First-principles data

Compound & Space group & Functional & Result \\
\hline
ZnAlPSe & R3m & r²SCAN & theoretical density 3.91 g cm⁻³; energy relative to competing phases 9 meV/atom; cohesive energy 3.53 eV atom⁻¹ \\
AgAuS$_2$ & C2/m & r²SCAN & theoretical density 7.26 g cm⁻³; energy relative to competing phases -3 meV/atom; cohesive energy 3.17 eV atom⁻¹ \\
HfSiS & P4/nmm & r²SCAN & theoretical density 7.96 g cm⁻³; energy relative to competing phases -78 meV/atom; cohesive energy 5.95 eV atom⁻¹; DOS(E$_F$) 0.12 per eV per atom \\
Mg(SCN)$_2$ & C2/m & r²SCAN & theoretical density 1.81 g cm⁻³; energy relative to competing phases 186 meV/atom; cohesive energy 4.93 eV atom⁻¹ \\
Cs$_2$MnTe$_2$ & Ibam & r²SCAN+rVV10 & theoretical density 4.47 g cm⁻³; energy relative to competing phases -33 meV/atom; cohesive energy 3.12 eV atom⁻¹ \\
Th$_4$ZnGa$_3$ & Amm2 & r²SCAN & theoretical density 9.71 g cm⁻³; energy relative to competing phases 6 meV/atom; cohesive energy 4.72 eV atom⁻¹; DOS(E$_F$) 0.62 per eV per atom \\
CoGa$_2$S$_4$ & I-4 & r²SCAN & theoretical density 3.74 g cm⁻³; energy relative to competing phases -18 meV/atom; cohesive energy 3.90 eV atom⁻¹ \\
CsGaS$_3$ & P2$_1$/c & r²SCAN & theoretical density 3.33 g cm⁻³; energy relative to competing phases 7 meV/atom; cohesive energy 3.46 eV atom⁻¹ \\